a-InGaZnO4 obtained at a quenching rate of 270 K ps⁻¹, Ga atom (bonded to 4 O; 3.24 Å from the defect) at interstitial H (charge -1; as H on metal; nearest metals Ga at 1.7 Å, Zn at 1.8 Å, Zn at 2.6 Å, In at 3.0 Å and Ga at 3.1 Å)
functional: r2SCAN meta-GGA
remark: such values missed their lab check; a learned potential made the glass; usually not the lowest form at this charge
⁷¹Ga C_Q: 25.5 MHz
electric field gradient asymmetry parameter: 0.36